DFT results

Compound & Case & Theory & Remark & Number of surviving N vacancies & Number of surviving Si vacancies \\
\hline
Si₃N₄ & N primary knock-on atom (PKA), β-Si₃N₄ structure, on a threefold axis, 3-fold coordinated by Si, 182-atom supercell at 0 K, PKA direction [-0.73 0.22 0.51 1], 40° from the nearest bond direction, impact parameter 0.4 Å with the Si atom 4.3 Å ahead, single trajectory at a PKA energy of 15.7 eV & r2SCAN molecular dynamics & may depend on what counts as a vacant site & 0.00 & 0.00 \\